DFT results

loss of O⁻ from gaseous O2CH⁻ to give HCO, parent molecule: the neutral radical of the formato ligand by ωB97M-V//ωB97X-D3(BJ) (remark: not checked against measurements) => dissociation energy at 0 K 6.30 eV
pristine hexagonal La2O3(0001), Cl atom (bonded to 3 La of the surface) of the adsorbed product of the step MoO2Cl2 → MoO2Cl* + Cl*, at a coverage of 0.83/nm² by r2SCAN on r2SCAN+rVV10 geometries (remark: the product may have lower forms) => Bader charge on Cl in the ground state -0.76 e
rutile-type TiO2 with 1 Be and 2 Ta substituted on the Ti sublattice per 16-formula-unit cell, stress-free Cm structure, most stable atomic arrangement found by r2SCAN+rVV10 (remark: not checked against measurements; the rutile cell is partly reconstructed; the rutile cell can't hold a distortion that may lower it) => mean bond distance around Be 1.635 angstrom, d_min of Be bonds 1.606 angstrom, effective coordination number (ECN) of beryllium 3.9, maximum displacement of beryllium atoms from their ideal sites 1.61 angstrom, mean bond distance around Ti 1.950 angstrom, d_min of Ti bonds 1.810 angstrom
Al(CH3CH(CH2)CH3)3 adsorbed on Al-terminated RuAl(100) precovered with 14.9 Al per nm², slab area 1.61 × 10⁻¹⁴ cm² per cell by optB88-vdW//rev-vdW-DF2 (remark: the same calculation in rev-vdW-DF2 missed its lab check on clean surfaces; an adsorbed state may be short-lived; the layer is metastable; it binds differently on the clean surface) => ΔΔE_ads vs. clean surface (positive = weaker binding) 0.27 eV